| Formula | Symmetry | Case | Functional | Remark | Surface energy [J/m²] |
|---|---|---|---|---|---|
| Zn5In2Te8 | C2 | (031) surface | r2SCAN+rVV10 | - | 0.47 |
| BaSrHfNbO6 | F-43m | (311) surface | r2SCAN | - | 1.48 |
| Zr9Mo4O3 (21-30) surface | P63/mmc | - | r2SCAN | - | 2.10 |
| VSbO5 (22-1) surface | C2/c | - | r2SCAN+rVV10 | - | 1.02 |
| Sr2ZrO4 (110) surface | P42/ncm | - | r2SCAN | - | 1.08 |
| chalcopyrite LiGaTe2 (110) surface | - | - | r2SCAN+rVV10 | - | 0.44 |
| beta-Ta2H (113) surface | C222 | - | r2SCAN | - | 2.54 |
| Nb2Ru6B (110) surface | Fm-3m | - | r2SCAN+rVV10 | - | 3.28 |
| TiFe14Al (011) surface | Cmmm | - | r2SCAN | - | 2.36 |
| AgSbTe (210) surface | Pnma | - | r2SCAN | - | 0.32 |
| Sc6Mg3O (02-21) surface | R-3m | - | r2SCAN | - | 1.04 |
| YSb(PO4)2 (310) surface | I-4m2 | - | r2SCAN | - | 0.61 |
| CaAgAs (10-10) surface | P-62m | - | r2SCAN | - | 0.96 |
| 211 MAX phase Zr2AlC (10-11) surface | - | - | r2SCAN | - | 1.91 |
| ScTaRu2 (331) surface | Fm-3m | - | PBEsol | - | 2.76 |
| SrSi4O9 (10-10) surface | P321 | - | r2SCAN | - | 1.35 |
| Pd6Te (11-20) surface | R-3m | - | r2SCAN | - | 1.17 |
| CsAs3O8 (11-20) surface | P-3 | - | r2SCAN | - | 0.49 |
| Y4ZrSi3 (2-1-12) surface | P-31m | - | r2SCAN | - | 1.32 |
| defect chalcopyrite ZnIn2Te4 (103) surface | - | - | r2SCAN | - | 0.40 |
| BaPdGa6 | P4/mmm | (211) surface | r2SCAN | - | 0.91 |
| Mg2GaAsN4 | Pmn21 | (120) surface | r2SCAN | - | 1.54 |
| Ba2ZnS3 (111) surface | Pnma | - | r2SCAN | - | 0.57 |
| CuGa3As2Te2 | C2 | (101) surface | r2SCAN+rVV10 | - | 0.61 |
| AcRh6Sn4 (30-31) surface | P-6m2 | - | r2SCAN | - | 1.47 |
| SrPd4Ga6 | P-6m2 | (21-30) surface | r2SCAN | - | 1.03 |
| Ga2Al4O9 (11-22) surface | P-3c1 | - | r2SCAN | - | 1.89 |
| CrAu4 (110) surface | I4/m | - | r2SCAN | - | 1.23 |
| CuGa2AsSe2 (001) surface | I-4m2 | - | r2SCAN+rVV10 | may be polar | 1.30 |
| Mg3NiSi3 (113) surface | C2/m | nonmagnetic calculation | r2SCAN | - | 0.97 |
| Pr3Pd4Ge4 | Immm | (105) surface | r2SCAN | - | 1.17 |
| Y2Zr2N3 (01-18) surface | R-3m | - | PBEsol | - | 1.18 |